Calculated properties

Formula	Space group	System	Method	Average lateral strain [%]
trigonal Ta2Sn2S7Se	P3m1, No. 156	-1.5% uniaxial deformation along [11-20]	r2SCAN+D3(BJ)	0.365
tetragonal cadmium monosulfide	P42/mnm, No. 136	-1.2% uniaxial deformation along [110]	r²SCAN	0.384